Computed values

Calculations on rhombohedral Cu3TaTeSe3 (R3m) (temperature: 600 K) with DFT-r2SCAN yield a median mean free path (MFP) of heat-conducting phonons of 49 nm, a median phonon group velocity (heat-carrying modes) of 1.8 km/s and a median phonon lifetime (heat-carrying modes) of 26 ps.